First-principles data

compound & theory & remark & E$_c$ − E$_F$ at the interface [eV] & E$_F$ − E$_v$ at the interface [eV] \\
\hline
film of TiGa$_3$ on aluminum antimonide (001) & r²SCAN with HSE06 band edges & this method failed its lab check & 0.98 & 0.59 \\